DFT results

According to DFT-PBEsol, the band of the antisymmetric deformation of CH3 bonded to Si (6 modes per cell) at the reacting site before the step O-SiMe3* + SiCl4 → O-SiCl3* + SiMe3Cl (earlier: SiMe3(NMe2) binds at O-H and loses NMe2 as HNMe2) on OH-terminated α-cristobalite SiO2(101) with 4.9 single Si-OH groups per nm² (cell area 1.6 nm²) (remark: not checked against measurements; rough, from few k-points) has an integrated IR absorption intensity per cell, summed over both in-plane polarisations of 6.3 km/mol.